Calculated properties

compound  space group  method  result
SrF  Fddd  r2SCAN meta-GGA  zz component of the Sr electric-field-gradient tensor in its principal axis system 6.55 ×10²¹ V/m²; asymmetry parameter η of the Sr EFG tensor 0.19; Sr quadrupolar coupling magnitude 48.3 MHz; highest nuclear quadrupole resonance frequency of strontium 8.02 MHz; zz component of the F electric-field-gradient tensor in its principal axis system -0.22 ×10²¹ V/m²; asymmetry parameter η of the F EFG tensor 0.97
LiNiUSe3  P2_1/m  r2SCAN meta-GGA  absolute local spin moment on Ni including SOC 0.78 μ_B; absolute local spin moment on U including SOC 1.87 μ_B; total spin magnetization with SOC 0.95 μB per formula unit